Calculated properties

r2SCAN meta-GGA predicts that Li2BiSe2Br (space group R3m, rhombohedral) has a net magnetization of 0.00 μ_B/atom.
r2SCAN meta-GGA predicts that PtAlSe (space group P21/c, monoclinic) has a net magnetization of 0.00 μ_B/atom.
HSE06 hybrid DFT gives YGaSb2O8 (space group P2/c, monoclinic) a net magnetization of 0.00 μ_B/atom.
DFT (PBEsol) gives MgPdSn (space group P63mc) a net magnetization of 0.00 μ_B/atom.